{"formula": "AgTiCd4Li4", "sg": "P4/m", "xc": "LDA (VWN)", "remark": "doubtful: it includes the strain energy of another functional's geometry", "mixing energy relative to Li2Cd2Ag and Li2Cd2Ti in the P4/m structure [meV atom⁻¹]": 52.22}